Calculated properties

formula; symmetry; system; method; density of states within about 0.2 eV of the Fermi level [states/eV per atom]
Ag2RhBr6; P-31m; sheet, 1 layer; rVV10; 1.275
Ta₅VMo₄; P4/mmm, no. 123; (110) surface, 9.0 Å film; r2SCAN meta-GGA; 0.880